Computed values

FePt6Cu (Fm-3m), double counting: fixed, bands: r2scan, kelvin: 600 | r²SCAN+DMFT at 600 K with a fixed double counting | magnetic ions' share of the states at the poorer edge of the gap by DMFT, taken as 0 if there is no gap or a wide band sets it 0.00 % | mean lasting moment of the Fe atoms by DMFT 2.81 μB